Computed values

Formula & Symmetry & Case & Method & Remark & Maximum zone-center phonon frequency (no LO-TO splitting) [1/cm] & measured \\
\hline
Al3PAsSb & P3m1 & at 8 GPa & r2SCAN & without LO-TO splitting & 466 & - \\
cubic perovskite HfO$_3$Pb & - & - & CHGNet 0.3.0 (machine-learned potential) & without LO-TO splitting & 529 & - \\
WMoTe4 & P-6m2 & at 4.5 GPa & rev-vdW-DF2 & without LO-TO splitting & 291 & - \\
ReSSe & No. 160 & - & LDA & without LO-TO splitting & 375 & - \\
ordered NiZr$_{0.5}$Ti$_{0.5}$O$_3$ & No. 146 & - & SevenNet-l3i5 (machine-learned potential) & without LO-TO splitting & 638 & - \\
CdGa$_2$O$_4$ & No. 82 & - & PBEsol & without LO-TO splitting & 716 & - \\
t-Se & - & at a pressure of 6 GPa & PET-MAD-S 1.6+D3(BJ) (machine-learned potential) & without LO-TO splitting & 219 & Se (trigonal selenium, P3121) at ambient pressure: highest zone-centre phonon = 237 cm⁻¹ (single crystal, A1, Raman) \\
In$_4$O$_4$SeTe & No. 12 & - & MACE-MPA-0 (machine-learned potential) & without LO-TO splitting & 515 & - \\